Calculated properties

Q: What does rev-vdW-DF2 give for adsorbed layer of P atoms on Al/Ru-terminated RuAl(110) (1.01 nm² cell) (remark: at best metastable in rev-vdW-DF2; a forced packing, past saturation)?
A: The work function (17.8 per nm²) is 4.56 eV and the mean Bader charge per adsorbate (17.8 per nm²) is -0.17 e.

Task: estimate the HISS + transition-state theory with r2SCAN prefactors result for an O vacancy holding one H in amorphous In-Ga oxide (In:Ga = 2:1) (mean over sites) (remark: a learned potential made the glass; not checked against measurements; in r2SCAN it would probably ionise first at some sites).
Answer: log10 of the lowest-barrier hop's rate per second (charge +1, H moves among the metals, at 100 °C) -10.4, log10 of the lowest-barrier hop's rate per second (charge +1, H moves among the metals, at 250 °C) -3.6 and log10 of the lowest-barrier hop's rate per second (charge +1, H moves among the metals, at 400 °C) 0.1

Task: estimate the optB88-vdW//rev-vdW-DF2 result for MoCp(CO)2(NO) adsorbed on Mo(321) precovered with 6.6 CO per nm² (1.67 nm² cell) (remark: the same calculation in rev-vdW-DF2 missed its lab check on clean surfaces).
Answer: adsorption energy (negative if bound) -4.73 eV

Q: What does RPBE//rev-vdW-DF2 give for the reaction H2* → 2 H* on Si-terminated IrSi(011) (axes b < a < c) precovered with 15.3 Si per nm² (1.57 nm² cell) (remark: not checked against measurements; a stray imaginary mode, so a lower structure may lie near; the surface itself rearranges; the layer is metastable)?
A: The reaction energy (each species adsorbed separately) is -1.40 eV.

Q: What does rev-vdW-DF2 give for the CH3CC adsorbate on the Hf/N-terminated HfN(100) facet?
A: The net Bader charge on the adsorbate is -1.00 e, the work function change on adsorption (one adsorbate per 1.03 nm²) is 0.34 eV and the highest harmonic wavenumber of the adsorbate is 2971 cm-1.

Q: What does PBEsol on HSE06 geometries give for Tc_{Sn} in rutile tin dioxide (charge +2, spin 1/2, about D2h symmetry, nucleus: O with 3 Sn at 2.04 to 2.10 Å, 3.78 Å from the atom with the most spin, mean of 4 alike)?
A: The isotropic ¹⁷O hyperfine coupling a is -9.85 MHz, the axial ¹⁷O hyperfine coupling b (A∥ = a + 2b) is -2.54 MHz, the quadrupole coupling eQVzz/h of ¹⁷O is 6.78 MHz and the net spin on the atom (in its Voronoi cell) is 0.015 electrons.

Task: estimate the HSE06 result for interstitial H in amorphous In-Ga-Mg oxide (In:Ga:Mg = 1:1:1) (154-atom sample no. 4, Fermi level at the conduction band minimum, against ½H2) (remark: a learned potential made the glass; not checked against measurements).
Answer: formation energy at the most stable site (charge +1) -0.81 eV, formation energy at the most stable site (charge -1, counting only the hydride at -1) 0.39 eV and formation energy at the most stable site (charge -1, as a hydroxyl beside two trapped electrons) -0.30 eV

Q: What does rev-vdW-DF2 give for the reaction Mo(NH2)(CO)4* → Mo(CO)4* + NH2* on Mo/N-terminated β-Mo2N(001)?
A: The Mo-N distance in the transition state (breaking bond) is 3.32 Å, the magnitude of the transition state's imaginary frequency (rigid slab) is 145 cm-1, the net Bader charge on the adsorbate in the transition state is -1.98 e and the zero-point correction to the forward barrier is -0.06 eV.

Q: What does PBEsol on rescaled r2SCAN geometries give for Al3Hf [I4/mmm] (D022 structure) (remark: not checked against measurements)?
A: The bulk ballistic conductance per area at 300 K (along [010]) is 0.521 ×10¹⁵ S/m².

Q: What does PBEsol at r2SCAN's lattice give for a Cl_{Te}-H_{i} pair in cubic cadmium telluride (charge 0, Cs symmetry, local vibrational mode: the 3rd highest of 4, a bend or wag of H across its bonds to Cd and Cd)?
A: The harmonic wavenumber (64-site cell, one k-point) is 434 cm-1.

Q: What does a mean-field microkinetic model on rev-vdW-DF2 (worse than guessing on published processes) give for RhSi grown by thermal ALD on the Si-terminated (011) surface of MnP-type RhSi (lattice parameters b < a < c) with sequential pulses of Rh(acac)3 and then SiH3Cl (doses: 10 Pa for 2 s then 100 Pa for 10 s, with 5 s purges, acac: acetylacetonate) (remark: this model missed its lab check; growth from the precursor alone may be false; the model has no sink for the precursor's carbon, so any that stays limits growth; some by-products' volatility is assumed; no growth of RhSi, with solid C favoured; that may be false, as this functional puts deposition too far uphill)?
A: The net Rh growth per cycle (100 °C) is 0.00 atoms/nm², the net Si growth per cycle (100 °C) is 0.00 atoms/nm², the net Rh growth per cycle (200 °C) is 0.00 atoms/nm² and the net Si growth per cycle (200 °C) is 0.00 atoms/nm².

Q: What does RPBE + transition-state theory with a kT/h prefactor give for a Ge dangling bond bonded to two Si atoms and one Ge atom near the interface between SiO2 and fully relaxed Si0.5Ge0.5(001) (0.9 Å into the Si0.5Ge0.5 from interface 1, total charge 0, reaction: Ge-H → H in one of that atom's back bonds) (remark: one path at one site in one model; the products have a lower arrangement; the same calculation in HSE06 missed its lab check)?
A: The log10 of the zero-point-corrected reverse rate per second (at 125 °C) is 10.4 and the log10 of the zero-point-corrected reverse rate per second (at 400 °C) is 11.6.